First-principles data

DFT (LDA) gives a two-dimensional crystal of lanthanum lead iodide (La₂PbI₂) in P3̄m1 (2 layers thick) a CBM depth below vacuum of 4.57 eV.
DFT-r2SCAN predicts that V_As⁰ in NaCl-type InAs (supercell of 32 atoms, under arsenic-rich conditions) (remark: doubtful) has a formation energy E_f of -0.11 eV.